Simulation summary

Ti2SiMoC4 (P3m1) was studied in LAK (remark: doubtful: it includes the strain energy of another functional's geometry), where its formation energy equals -0.1 eV/atom.
Within HSE06, SbGa3Se4Te2 (Cm) is found to have a calculated smallest direct gap of 1.849 eV.
Within HSE06, Hg2Zn2Se3Te (R3m) is found to have a volume of 28 Å³/atom.
NbTiGe (Pmm2) was studied in PBEsol, where its density of states within about 0.2 eV of the Fermi level equals 0.532 states/eV per atom, its shear modulus (Hill average) equals 53.91 GPa, its Young's modulus (Hill average) equals 145.7 GPa, its resistivity times mean free path, ρλ (mean over directions) equals 17.47 10⁻¹⁶ Ω m², its Poisson's ratio (Hill average) equals 0.351 and its longitudinal speed of sound in a polycrystal equals 5.690 km/s.
Within r2SCAN, VTaHf (Imma) is found to have a density of states within about 0.2 eV of the Fermi level of 2.073 states/eV per atom, a Drude plasma energy (mean over directions) of 3.630 eV and a resistivity times mean free path, ρλ (mean over directions) of 7.936 10⁻¹⁶ Ω m².
Within HSE06, Pt4Mn (I4/m) (remark: not the ground state) is found to have a lowest optical phonon at the zone centre (negative if imaginary) of 105.9 cm⁻¹.
Within HSE06, Al4RhCaSi2 (P4/mmm) is found to have a volume of 18 Å³/atom.
TlAuYLi (F-43m) was studied in vdW-DF (remark: without LO-TO splitting), where its highest zone-center phonon frequency equals 300 cm-1.
Al2SiTe (I-42d) (+0.75% shear strain between [001] and [100]) was studied in PBE0, where its calculated band gap equals 2.2 eV.
Zn2Cs2AsP (C2/m) was studied in r2SCAN-L (remark: doubtful: it includes the strain energy of another functional's geometry), where its formation energy equals -0.5 eV/atom.
Within SOGGA, Cu2CdSnS2Se2 (C2) is found to have a calculated band gap of 0.0 eV.
orthorhombic TiBaO3 was studied in B3PW91, where its calculated band gap equals 4.0 eV. Measurements on TiBaO3 (perovskite) find a band gap of 3.2 eV (approximate, undoped).
PbSi3CGe3 (Pmm2) was studied in r2SCAN, where its lattice constant a equals 3.889 Å, its lattice constant b equals 7.623 Å, its lattice constant c equals 5.486 Å, its density equals 5.323 g/cm³, its mean distance to the nearest neighbour equals 2.185 Å and its shortest distance from C to its first shell of neighbours equals 1.899 Å.
L21-AlTiNi2 was studied in HSE06, where its volume equals 12 Å³/atom.
Within HISS, CrTi2Mg (P4/mmm) (on the lattice of MgTi2Mo) is found to have a lowest optical phonon at the zone centre (negative if imaginary) of 123.9 cm⁻¹.
Mg4SeO3 (Pm-3m) was studied in r2SCAN, where its volume equals 12 Å³/atom.